Simulation summary

GGA-PBEsol run on 4H-SiC, Ti on the C site, 4H crystal, +2 charged defect, Ti relaxes away from the C h-site, interstitial-like with an adjacent vacancy (remark: from a small supercell, whose images affect the defect strongly) finished: distance from Ti to C (the 2 nearest C among the neighbors of Ti and of its starting site) = 2.13 Å, stretching force constant between Ti and C (the 2 nearest C among the neighbors of Ti and of its starting site) = 7.7 eV/Å², distance from Ti to Si (the nearest Si among the neighbors of Ti and of its starting site) = 2.23 Å, stretching force constant between Ti and Si (the nearest Si among the neighbors of Ti and of its starting site) = 15.1 eV/Å², distance from Ti to Si (the 2nd to 3rd nearest Si among the neighbors of Ti and of its starting site) = 2.34 Å, stretching force constant between Ti and Si (the 2nd to 3rd nearest Si among the neighbors of Ti and of its starting site) = 11.1 eV/Å²